{"compound": "gas-phase dissociative electron attachment e⁻ + TeH(NHMe) → Te(NHMe)⁻ + H", "method": "CCSD(T)//ωB97X-D3(BJ)", "remark": "not checked against measurements", "thermochemical threshold energy at 0 K [eV]": 0.96}
{"compound": "the gas-phase dissociative electron attachment e⁻ + Mo(PF3)4 → Mo(PF3)3 + PF3⁻", "method": "B2GP-PLYP-D3(BJ)//ωB97X-D3(BJ)", "remark": "not checked against measurements", "thermochemical threshold energy at 0 K [eV]": 1.97}
{"compound": "the gas-phase dissociative ionization e⁻ + InH3(OMe2) → InH3⁺ (as loosely held pieces) + Me2O + 2 e⁻", "method": "CCSD(T)//ωB97X-D3(BJ)", "remark": "not checked against measurements", "thermochemical threshold energy at 0 K [eV]": 10.23}
{"compound": "dissociative ionization of gas-phase SiFClBr by electron impact to give SiFBr⁺ + Cl + 2e⁻", "method": "CCSD(T)//ωB97X-D3(BJ)", "remark": "not checked against measurements", "thermochemical threshold energy at 0 K [eV]": 12.59}
{"compound": "the gas-phase dissociative electron attachment e⁻ + SiMe3I → SiMe3⁻ + I", "method": "r²SCAN-D4//ωB97X-D3(BJ)", "remark": "not checked against measurements", "thermochemical threshold energy at 0 K [eV]": 2.73}
{"compound": "the gas-phase dissociative ionization e⁻ + Ta(NtBu)Br → TaBr + NtBu⁺ (rearranged) + 2 e⁻", "method": "PBE0-D3(BJ)//ωB97X-D3(BJ)", "remark": "not checked against measurements; includes a large, rough spin-orbit shift; a ground state's spin is unsure", "thermochemical threshold energy at 0 K [eV]": 11.96}
{"compound": "the gas-phase ion-pair formation e⁻ + isoprene → CH2CHC(CH2)2⁺ (rearranged) + H⁻ + e⁻", "system": "parent molecule: 2-methyl-1,3-butadiene", "method": "ωB97M-V//ωB97X-D3(BJ)", "remark": "not checked against measurements; unsure, as CCSD(T) disagrees", "thermochemical threshold energy at 0 K [eV]": 10.86}
{"compound": "the gas-phase dissociative ionization e⁻ + ZrCl3(NHMe) → ZrCl3 + NHMe⁺ (rearranged) + 2 e⁻", "method": "B2GP-PLYP-D3(BJ)//ωB97X-D3(BJ)", "remark": "not checked against measurements", "thermochemical threshold energy at 0 K [eV]": 10.08}
{"compound": "gas-phase dissociative ionization e⁻ + SnMe2F → SnMeF⁺ + CH3 + 2 e⁻", "method": "CCSD(T)//ωB97X-D3(BJ)", "remark": "not checked against measurements", "thermochemical threshold energy at 0 K [eV]": 10.00}
{"compound": "Br⁻ + CrO⁺ ion-pair channel of gas-phase CrOBr under electron impact", "method": "B2GP-PLYP-D3(BJ)//ωB97X-D3(BJ)", "remark": "not checked against measurements; spin-contaminated", "thermochemical threshold energy at 0 K [eV]": 8.81}
{"compound": "gas-phase dissociative electron attachment e⁻ + GaCl(OMe) → Ga(OMe) + Cl⁻", "method": "r²SCAN-D4//ωB97X-D3(BJ)", "remark": "not checked against measurements", "thermochemical threshold energy at 0 K [eV]": -1.22}
{"compound": "gas-phase dissociative electron attachment e⁻ + S(OH)(OEt) → S(OH)⁻ + OEt", "method": "PBE0-D3(BJ)//ωB97X-D3(BJ)", "remark": "not checked against measurements; a structure keeps a stray imaginary mode", "thermochemical threshold energy at 0 K [eV]": 1.11}
{"compound": "NH + O⁺ + 2e⁻ channel in the electron ionization of gas-phase HNO", "method": "PBE0-D3(BJ)//ωB97X-D3(BJ)", "remark": "not checked against measurements", "thermochemical threshold energy at 0 K [eV]": 18.75}
{"compound": "gas-phase dissociative ionization e⁻ + Sn(OH)(OiPr) → Sn(OH) + OiPr⁺ (rearranged) + 2 e⁻", "method": "CCSD(T)//ωB97X-D3(BJ)", "remark": "not checked against measurements", "thermochemical threshold energy at 0 K [eV]": 9.38}
{"compound": "the gas-phase dissociative ionization e⁻ + LaCl3(OMe2) → LaCl2(OMe2)⁺ + Cl + 2 e⁻", "method": "ωB97M-V//ωB97X-D3(BJ)", "remark": "not checked against measurements", "thermochemical threshold energy at 0 K [eV]": 10.62}
{"compound": "gas-phase dissociative electron attachment e⁻ + InCl3(OMe2) → InCl2(OMe2) + Cl⁻", "method": "ωB97M-V//ωB97X-D3(BJ)", "remark": "not checked against measurements", "thermochemical threshold energy at 0 K [eV]": 0.41}
{"compound": "gas-phase dissociative ionization e⁻ + Mo(NtBu)(NMe2) → Mo(NtBu)⁺ + NMe2 + 2 e⁻", "method": "ωB97M-V//ωB97X-D3(BJ)", "remark": "not checked against measurements", "thermochemical threshold energy at 0 K [eV]": 9.44}
{"compound": "the gas-phase dissociative ionization e⁻ + ZnH(SiMe3) → Zn(SiMe3) + H⁺ + 2 e⁻", "method": "PBE0-D3(BJ)//ωB97X-D3(BJ)", "remark": "not checked against measurements", "thermochemical threshold energy at 0 K [eV]": 16.66}
{"compound": "the gas-phase dissociative electron attachment e⁻ + AgCl(C2H4) → AgCl⁻ + C2H4", "method": "r²SCAN-D4//ωB97X-D3(BJ)", "remark": "not checked against measurements", "thermochemical threshold energy at 0 K [eV]": -0.33}
{"compound": "gas-phase dissociative ionization e⁻ + AlCl2(NMe2) → AlCl2 + NMe2⁺ + 2 e⁻", "method": "r²SCAN-D4//ωB97X-D3(BJ)", "remark": "not checked against measurements; a ground state's spin is unsure; the ion is taken intact, though it has a lower isomer", "thermochemical threshold energy at 0 K [eV]": 12.30}
{"compound": "dissociative electron attachment to gas-phase Ti(OH) giving OH⁻ and Ti", "method": "B2GP-PLYP-D3(BJ)//ωB97X-D3(BJ)", "remark": "not checked against measurements; a ground state's spin is unsure", "thermochemical threshold energy at 0 K [eV]": 2.62}
{"compound": "gas-phase EI fragmentation pathway MoO(OH)2 + e⁻ → [MoO(OH)]⁺ + OH + 2e⁻", "method": "B2GP-PLYP-D3(BJ)//ωB97X-D3(BJ)", "remark": "not checked against measurements; a ground state's spin is unsure", "thermochemical threshold energy at 0 K [eV]": 12.25}
{"compound": "dissociative ionization of gas-phase NiOF by electron impact to give NiF⁺ + O + 2e⁻", "method": "CCSD(T)//ωB97X-D3(BJ)", "remark": "not checked against measurements; a large triples correction", "thermochemical threshold energy at 0 K [eV]": 13.39}
{"compound": "gas-phase ion-pair formation e⁻ + AsPhCl2 → AsPhCl⁺ + Cl⁻ + e⁻", "method": "PBE0-D3(BJ)//ωB97X-D3(BJ)", "remark": "not checked against measurements", "thermochemical threshold energy at 0 K [eV]": 7.18}
{"compound": "gas-phase dissociative ionization e⁻ + HfMeCl → HfMe⁺ + Cl + 2 e⁻", "method": "PBE0-D3(BJ)//ωB97X-D3(BJ)", "remark": "not checked against measurements", "thermochemical threshold energy at 0 K [eV]": 11.54}
{"compound": "gas-phase EI fragmentation pathway IrF(NH2) + e⁻ → [IrF]⁺ + NH2 + 2e⁻", "method": "r²SCAN-D4//ωB97X-D3(BJ)", "remark": "not checked against measurements; a ground state's spin is unsure", "thermochemical threshold energy at 0 K [eV]": 13.29}
{"compound": "gas-phase DEA reaction IrO4 + e⁻ → IrO3 + O⁻", "method": "CCSD(T)//ωB97X-D3(BJ)", "remark": "not checked against measurements; some of this molecule's thresholds have a large triples correction; spin-contaminated", "thermochemical threshold energy at 0 K [eV]": 1.23}
{"compound": "the gas-phase dissociative ionization e⁻ + RuO → Ru⁺ + O + 2 e⁻", "method": "r²SCAN-D4//ωB97X-D3(BJ)", "remark": "not checked against measurements; includes a large, rough spin-orbit shift; an atom's spin-orbit lowering may be too small", "thermochemical threshold energy at 0 K [eV]": 12.75}
{"compound": "gas-phase dissociative ionization e⁻ + SiMe3(Me-amd) → SiMe2(Me-amd)⁺ + CH3 + 2 e⁻", "system": "Me-amd: N,N'-dimethylacetamidinato", "method": "PBE0-D3(BJ)//ωB97X-D3(BJ)", "remark": "not checked against measurements", "thermochemical threshold energy at 0 K [eV]": 7.45}
{"compound": "dissociative ionization of gas-phase SiF2ClBr by electron impact to give SiF2Cl⁺ + Br + 2e⁻", "method": "ωB97M-V//ωB97X-D3(BJ)", "remark": "not checked against measurements", "thermochemical threshold energy at 0 K [eV]": 12.59}
{"compound": "gas-phase dissociative ionization e⁻ + MoCp2Me → MoCp2 + CH3⁺ + 2 e⁻", "method": "PBE0-D3(BJ)//ωB97X-D3(BJ)", "remark": "not checked against measurements", "thermochemical threshold energy at 0 K [eV]": 11.72}
{"compound": "the gas-phase dissociative electron attachment e⁻ + SiMe(CF3) → Si(CF3) + CH3⁻", "method": "ωB97M-V//ωB97X-D3(BJ)", "remark": "not checked against measurements", "thermochemical threshold energy at 0 K [eV]": 3.31}